DFT results

kesterite Cu2Se4SnZn (I-4) / rev-vdW-DF2 / formation energy per atom: -0.35 eV atom⁻¹ [expt.: formation enthalpy -0.50773 eV/atom (298 K, calorimetry from elements)]
(11-20) NbP2Ta surface (P-6m2), thickness t = 4.9 Å / PBEsol / average nearest-neighbor distance: 2.485 angstrom / film thickness measured between the outermost atomic centers: 3.634 angstrom / minimum nearest-neighbour distance: 2.468 angstrom